DFT results

V2CSb (R-3m) by r²SCAN → elastic tensor component C11 260 GPa, elastic tensor component C12 113 GPa, elastic tensor component C13 77.9 GPa, elastic tensor component C33 274 GPa, elastic tensor component C44 79.7 GPa, elastic tensor component C14 4.4 GPa
CaSn₂O₃ (Pnma) by r2SCAN+rVV10 → elastic tensor component C11 136 GPa, elastic tensor component C12 11.8 GPa, elastic tensor component C13 20.5 GPa, elastic tensor component C22 42.5 GPa, elastic tensor component C23 11.9 GPa, elastic tensor component C33 58.7 GPa
Sc₃Co₂Ga₉ (Immm) by r²SCAN → elastic tensor component C44 78.1 GPa, elastic tensor component C55 79.0 GPa, elastic tensor component C66 72.8 GPa
NbVS₅ (P2₁/m) by r2SCAN+rVV10 → elastic tensor component C44 32.3 GPa, elastic tensor component C55 21.0 GPa, elastic tensor component C66 28.2 GPa, elastic tensor component C15 -11.3 GPa, elastic tensor component C25 -2.2 GPa, elastic tensor component C35 -11.3 GPa